PbSnSi14 [P-42m, tetragonal] | vdW-DF-C09 (remark: doubtful: it includes the strain energy of another functional's geometry) | E_form 0.13 eV atom⁻¹
Ti2SrPbO6 [P4mm, tetragonal] | MACE-MPA-0 (machine-learned potential) | E_form -2.87 eV atom⁻¹